Computed values

[PET-OMat-S (machine-learned potential)] lanthanum copper antimonide LaCu3Sb2 [P-3m1] (remark: without LO-TO splitting): highest zone-center phonon frequency = 174 cm-1
[DFT-PBEsol] samarium scandium silicide SmScSi [I4/mmm], under biaxial strain of -2.4% in the (100) plane: density of states within about 0.2 eV of the Fermi level = 3.860 states/eV per atom, spin polarisation near the Fermi level = 90.08 %, largest spin moment on one atom = 5.464 μB, energy relative to the unstrained cell = 9.052 meV/atom, mean in-plane stress, positive in tension = -2.868 GPa